First-principles data

Calculations on a Zn atom (bonded to 4 O; 2.54 Å from the defect) at interstitial H (charge -1; as H on metal; nearest metals Ga at 1.5 Å, Zn at 2.5 Å, In at 2.6 Å, Zn at 2.9 Å and In at 3.3 Å) in amorphous InGaZnO4 (cooled at 270 K/ps) with r2SCAN (remark: not checked against measurements; a learned potential made the glass; usually not the lowest form at this charge; without the cell's charged background, about 0.2 eV higher per unit of positive charge; with the core hole its sign may differ) yield an initial-state Zn 1s core-level binding energy shift relative to the Zn average in the defect-free film of -0.56 eV and an initial-state Zn 1s core-level binding energy shift relative to the same atom in the defect-free structure of -0.64 eV. Calculations on F⁻-induced Si–N bond scission in Si(NH2)F2-N(SiH3)2 (a cluster representing silicon nitride) in water (with 3 extra explicit water molecules and 1 M etchant, via an associative route) with DLPNO-CCSD(T)/CBS//B3LYP-D4 plus ωB97M-V/SMD solvation (remark: this method missed its lab check) yield a G_rel of TS4 (Si-N scission, H transfer, T = 25 °C, isolated reactants as zero) of 43.9 kJ/mol and a Gibbs free energy of the product complex relative to the separated reactants at 25 °C of -29.9 kJ/mol. Calculations on rutile TiO2 with 1 Sr for Ti and 2 Ta for Ti in 8 formula units (lowest arrangement found, stress-free, space group Cm, the ideal rutile cell's axes a ≤ b) with PBEsol (remark: not checked against measurements; undoped rutile TiO2 comes out much too soft; includes local shifts around the defects) yield an average polar displacement of Ti along a of 0.090 Å, an average polar displacement of Ti along b of 0.090 Å and a mean Ti polar displacement along the c axis of 0.019 Å. With CCSD(T)//ωB97X-D3(BJ), we obtain for the gas-phase dissociative ionization e⁻ + SiH3(tBu) → SiH3⁺ + tBu + 2 e⁻ (remark: not checked against measurements) a minimum energy thermochemically required for the reaction at 0 K of 11.47 eV. Calculations on CH2 on clean monoclinic HfO2(-111) (intact molecule, surface coverage 0.76 nm^-2) with r2SCAN+rVV10 (remark: a bond of the surface opens) yield a total Bader charge summed over the adsorbate atoms, net of nuclear charge of -0.04 e, a VL shift upon adsorption of -0.01 eV and a magnitude of the net Hirshfeld spin moment on the adsorbate of 0.00 Bohr magnetons. Calculations on the aqueous species TeO2(OH)4²⁻ (octahedral, S = 0) with ωB97M-V/SMD//B3LYP-D4 with 12 explicit outer waters yield a ⟨Σq_IAO⟩ of the outer waters of -0.68 e. With B2GP-PLYP-D3(BJ)//ωB97X-D3(BJ), we obtain for the gas-phase dissociation TaMe5 → TaMe4 + CH3 (remark: not checked against measurements; a structure keeps a stray imaginary mode) a bond dissociation energy (BDE) at 0 K of 2.40 eV. Calculations on an anatase TiO2 supercell of 8 formula units with 1 Ti replaced by Ba and 1 O vacancy (lowest-energy configuration found, zero stress, space group P1) with PBEsol (remark: not checked against measurements; the anatase cell is probably only metastable; the anatase cell is partly reconstructed; functionals give different space groups) yield a wavenumber of the lowest-lying optic mode at the Brillouin-zone centre (23-atom cell, no LO–TO splitting) of 45 cm-1 and a highest optic-mode wavenumber at the Brillouin-zone centre (cell of 23 atoms, LO–TO splitting omitted) of 911 cm-1. With transition-state theory on r2SCAN+rVV10, we obtain for the reaction [C5H13O2Si]* + Ru(EtCp)2 → EtCp* + [C5H13O2Si]Ru(EtCp)* (Ru(EtCp)2 = bis(ethylcyclopentadienyl)ruthenium) at a full inhibitor layer of trimethoxy(propyl)silane (bound by Si(nPr)(OMe)3 + H* → SiC5H13O2* + CH4O; 2.3 per nm²) on m-ZrO2(-111) hydroxylated with 4.5 bridging OH nm⁻² (A = 1.33 nm², P = 10 Pa) (remark: not checked against measurements; from a constrained structure, not a true saddle; the final products' energy is unknown; with estimated vibrations) a log10(net TOF / s⁻¹) at 150 °C, without competing reactions of -56.6, a log10(net TOF / s⁻¹) at 250 °C, without competing reactions of -46.1 and a log10(net TOF / s⁻¹) at 350 °C, without competing reactions of -39.0. With r2SCAN+rVV10, we obtain for tricarbonyl(trimethylenemethane)ruthenium adsorbed on a full inhibitor layer of aniline (bound by aniline → C6H6N* + ½ H2; 1.9 per nm²) on bare Ru(0001) (1.57 nm² cell) (remark: not checked against measurements) an energy change on adsorption of the intact molecule (negative if bound) of -3.82 eV. With ωB97X-D3(BJ), we obtain for the vapor-phase conversion of RhCl3 and AlH3 into RhHCl2 and AlH2Cl by exchange of ligands (remark: a ground state's spin is unsure) a ΔS_rxn at 298 K and 1 bar of 30.5 J/(mol K) and a reaction zero-point energy change ΔE_ZPE of 3.0 kJ/mol. With RPBE, we obtain for TiCr2 (Fd-3m, cubic) (remark: not checked against measurements) a ρ₀ × λ, isotropic constant electron mean free path of 13.3 ×10⁻¹⁶ Ω m². With RPBE, we obtain for fcc Ir(111) / ≈15 Å melt-quenched a-TiN / fcc Ir(111) (lowest-energy of 3 small models, layers bottom-up, close-packed directions parallel, leads aligned) (remark: the same calculation in r2SCAN missed its lab check; a learned potential made the glass) a W_sep (rigid) at the weakest rigid cut of 3.18 J/m², a relaxed W_sep at the weakest rigid cut of 2.60 J/m², an unrelaxed work of separation of the lower Ir/TiN interface of 4.64 J/m² and an unrelaxed work of separation of the TiN/upper Ir interface of 3.73 J/m². Calculations on v(Si) in TiSi2 (Cmcm, orthorhombic) with PBEsol (remark: the same calculation in r2SCAN missed its lab check on diffusion in compounds) yield a c-axis diffusion activation energy Q, E_f + Em, stoichiometric composition at 300 °C of 1.32 eV. Calculations on the gas-phase dissociative ionization e⁻ + Ni(OH)(Me-amd) → Ni(OH) + Me-amd⁺ (rearranged) + 2 e⁻ (Me-amd: N,N'-dimethylacetamidinato) with ωB97M-V//ωB97X-D3(BJ) (remark: not checked against measurements) yield a minimum energy thermochemically required for the reaction at 0 K of 11.81 eV. Calculations on the nearest metal to an H on metal at an O vacancy holding two H (charge +2) in In-Ga-Zn oxide (amorphous, 1:3:2 metal atomic ratio) with LAK ΔSCF on r2SCAN geometries (remark: not checked against measurements; a learned potential made the glass; without the cell's charged background, about 0.2 eV higher per unit of positive charge; some sites include a lasting rearrangement of the glass) yield a Ga 2p core-level shift (CLS) averaged over 6 Ga sites and referenced to the mean Ga binding energy in the defect-free film of 0.44 eV, a min. ΔBE(Ga 2p) (6 Ga sites, vs. mean Ga BE of the defect-free film) of -0.20 eV and an Eb(Ga 2p, highest of 6 Ga sites) − Eb(Ga 2p, defect-free film mean) of 0.89 eV. With rev-vdW-DF2, we obtain for an isolated Co atom on a single WS2 layer (non-reacted adsorption configuration) (remark: the same calculation in r2SCAN+rVV10 missed its lab check) a single-atom adsorption strength relative to the gas-phase atom (higher = more strongly bound) of 2.50 eV. With a collision-limit estimate on ωB97M-V//PBE0-D3(BJ), we obtain for the gas-phase reaction Hf(MeCp)(OEt)3 → Hf(MeCp)(OEt)2 + OEt (remark: not checked against measurements) a log10 of an upper bound on the high-pressure rate constant in s⁻¹ at 200 °C of -31.1, a log10 of an upper bound on the high-pressure rate constant in s⁻¹ at 300 °C of -22.1 and a log10 of an upper bound on the high-pressure rate constant in s⁻¹ at 400 °C of -15.8. Calculations on an O atom (bonded to 1 H at 0.96 Å and 1 Si at 1.64 Å with an angle of 112°; bonded to the added H; 2.0 Å into the amorphous SiO2 from the interface) at interstitial H (charge +1; 2.2 Å into the amorphous SiO2 from the interface) in a stack of monoclinic HfO2(001)/amorphous SiO2 stack with PBEsol ΔSCF on HSE06 geometries (remark: atoms' shifts narrowly missed their lab check; one small model of the interface; includes a wider rearrangement of the stack; includes this model's interface dipole) yield an O 1s CLS vs. the average BE in the defect-free m-HfO2 interior of 2.00 eV, an O 1s binding energy shift due to initial-state effects, taking as reference the mean line inside the defect-free monoclinic HfO2 layer of 0.22 eV and a final-state contribution to the O 1s core-level shift relative to the average line inside defect-free monoclinic HfO2 of 1.78 eV. Calculations on a Si atom (bonded to 3 H and N) of intact adsorbed SiH3(NiPr2) on pristine RuAl(110) (surface concentration Γ = 1.00 nm⁻²) with PBEsol ΔSCF on r2SCAN+rVV10 geometries (remark: not checked against measurements; at best metastable, as a reacted form is lower; the hole is probably overscreened in this small cell; a charge-transfer final state, so the main line may lie higher) yield a Si 2p3/2 XPS chemical shift vs. Si bonded to 3 H and N in the free SiH3(NiPr2) molecule, corrected by adding the work function of the surface without the adsorbate of -0.56 eV. With r2SCAN+rVV10, we obtain for the reaction GeCl4(g) → GeCl3* + Cl* (dissociative adsorption) at two top atoms that surface each other across a trough (bare Si and bare Si) on Si(110) with H termination away from the reaction site (A = 1.25 nm² per surface cell) (remark: not checked against measurements) an E_ads before reaction (negative = bound) of -0.35 eV and a reaction energy relative to the separated reactants of -2.94 eV. With scalar-relativistic r2SCAN, we obtain for a free pair of neutral potassium and lanthanum atoms (lowest state found, referenced to the free atoms) (remark: not checked against measurements; r2SCAN's free La atom has a configuration that isn't the lowest in CCSD(T)) a potential energy of interaction with the atoms 1 Å apart of 180.4 eV, a potential energy of interaction with the atoms 1.1 Å apart of 122.9 eV, a potential energy of interaction with the atoms 1.2 Å apart of 83.89 eV, a potential energy of interaction with the atoms 1.3 Å apart of 59.11 eV, a potential energy of interaction with the atoms 1.4 Å apart of 42.06 eV and a potential energy of interaction with the atoms 1.5 Å apart of 30.23 eV. With HSE06, we obtain for fluorine substituting for oxygen in amorphous indium gallium zinc oxide (In:Ga:Zn = 1:1:4) (O site with Ga, Zn and In neighbors at 1.86, 2.06 and 2.09 Å in the pristine host, Fermi level at the CBM, relative to ½F2 and ½O2) (remark: a learned potential made the glass; not checked against measurements; one site in one model; may include the glass's own relaxation; includes a lasting rearrangement of the glass) a defect formation energy, q = -1 of 0.94 eV. With r2SCAN, we obtain for ZrO2 with the monoclinic P21/c structure, Al acceptors on 6.25% of the cation sublattice, O-site vacancies (1.56%) providing charge compensation (epitaxial constraint: polar phase (001), biaxial strain +1%, orientation of lowest energy for this phase, 1 SQS, Zr30Al2O63) (remark: not checked against measurements) a ΔE vs. polar Pca21 film of -44.8 meV per formula unit.